Computed values

Calculations on orthorhombic Hf₂NbAlC₄ (Pmmm) (cell parameters taken from Hf₂ZrAlC₄) with HSE06 yield a DOS near E_F (about ±0.2 eV) of 0.093 states/eV per atom.
Calculations on MnCu2Al (Fm-3m) (on the lattice of MnNi2Al) with r2SCAN+SOC yield a net spin moment of 0.92 μ_B/atom. Experimentally, unstrained MnCu2Al (L2_1 (Heusler), Fm-3m) has a saturation moment per atom of 1 μB (approximate, per Mn atom, fully ordered, extrapolated to 0 K).
Calculations on orthorhombic Ba₄Mg₂CuAuSn₄ (Imm2) with HSE06 yield a V/N of 33.5 Å³/atom.
Calculations on Ag8BC3 (Pm-3m) with HISS yield a DOS near E_F (about ±0.4 eV) of 0.392 states/eV per atom.
With r2SCAN+rVV10, we obtain for rhombohedral GeSbSe₃ (R3̄) a V/N of 26.8 Å³/atom.
Calculations on NaSrP (P4/nmm) with PBEsol yield a formation energy of -0.62 eV/atom.
With HSE06, we obtain for rhombohedral Al₄GaN₅ (R3̄m) (remark: without LO-TO splitting) a maximum zone-center phonon frequency (no LO-TO splitting) of 868 cm⁻¹.
With rev-vdW-DF2, we obtain for triclinic Au₂P₂Se₃S (P1) a DOS near E_F (about ±0.4 eV) of 0.217 states/eV per atom.
With HSE06, we obtain for cubic ZrNbV₄ (F4̄3m) a formation energy of 0.03 eV/atom.
Calculations on orthorhombic Na₃PSe₄ (sodium tetraselenophosphate) (Pmn2₁) with vdW-DF3-opt1 (remark: doubtful) yield a hole effective mass (harmonic mean over directions) of 2.160 m_e.
With PET-OMat-S (machine-learned potential), we obtain for NiAs-type IrSn (P63/mmc) (remark: without LO-TO splitting) a maximum zone-center phonon frequency (no LO-TO splitting) of 168 cm⁻¹.
With r2SCAN+rVV10, we obtain for tetragonal Y₆Co₄NiPd (I4/mmm) a DOS near E_F (about ±0.4 eV) of 0.457 states/eV per atom, a degree of spin polarisation around E_F of 21.02 % and a largest local magnetic moment (spin contribution) of 1.360 Bohr magnetons.
With PET-OMAD-S (machine-learned potential), we obtain for tetragonal CaYTiPt₂ (I4̄m2) a formation energy of -0.72 eV/atom.
Calculations on orthorhombic Au₂MnZrSe₄ (Fmm2) with PBEsol yield a D_calc of 7.026 g cm⁻³, a nearest-neighbor distance averaged over all atoms of 2.509 Å, a cell length a of 8.409 Å, a b of 8.426 Å, a c lattice constant of 11.42 Å and an avg. NN distance at the Au site (4 neighbors) of 2.573 Å.
Calculations on tetragonal AgCu₂SbS₄ (I4̄2m) with SevenNet-l3i5 (machine-learned potential) yield a V/N of 21.4 Å³/atom.
With HSE06+D3(BJ), we obtain for HfSe3 (P21/m) a calculated minimum direct energy gap of 1.016 eV.